Simulation summary

Task: estimate the r2SCAN result for tetragonal MgCo2Ga2 (P4/m, tetragonal).
Answer: elastic constant C11 203 GPa, elastic constant C12 89.5 GPa, elastic constant C13 56.9 GPa, elastic constant C33 230 GPa, elastic constant C44 81.3 GPa and elastic constant C66 62.3 GPa